First-principles data

| Crystal | Symmetry | System | Theory | Remark | Result |
|---|---|---|---|---|---|
| MoNi2 | Fd-3m | fixed NbNi2 cell | WC | - | electronic DOS in a window of about ±0.2 eV centered on the Fermi energy 1.464 states/eV per atom; largest atomic spin magnetic moment 0.000 μB |
| RuCuBi2O6 | R3 | pressurized to 6 GPa | LDA | not the ground state | electronic DOS in a window of about ±0.2 eV centered on the Fermi energy 0.677 states/eV per atom; largest atomic spin magnetic moment 0.000 μB |
| AgCuAl4 | P4/mmm | on the lattice of AgCuGa4 | PBEsol | - | electronic DOS in a window of about ±0.2 eV centered on the Fermi energy 0.256 states/eV per atom |
| 1T-VTe2 | P-3m1 | -1.5% biaxial strain in the (0001) plane | HSE06+D3(BJ) | - | electronic DOS in a window of about ±0.2 eV centered on the Fermi energy 0.376 states/eV per atom; spin polarization ratio near the Fermi energy 44.91 %; largest atomic spin magnetic moment 1.834 μB; total energy per atom referenced to zero strain 2.783 meV per atom; direction-averaged in-plane stress σip (positive for tension) -1.330 GPa |
| BaLaPd2Sb2 | P-3m1 | - | LDA | - | electronic DOS in a window of about ±0.2 eV centered on the Fermi energy 0.444 states/eV per atom |
| Ni2In3 | P-3m1 | (11-20) biaxial strain, ε = -1% | MS0 | - | electronic DOS in a window of about ±0.2 eV centered on the Fermi energy 0.321 states/eV per atom |
| TiWCu | I4mm | fixed TiWAl cell | MS0 | - | electronic DOS in a window of about ±0.2 eV centered on the Fermi energy 0.924 states/eV per atom; average band velocity magnitude at EF 2.998 10⁵ m/s |
| InGa2N2As | P3m1 | +1.2% biaxial strain in the (10-10) plane | r2SCAN+SOC | - | electronic DOS in a window of about ±0.2 eV centered on the Fermi energy 0.086 states/eV per atom |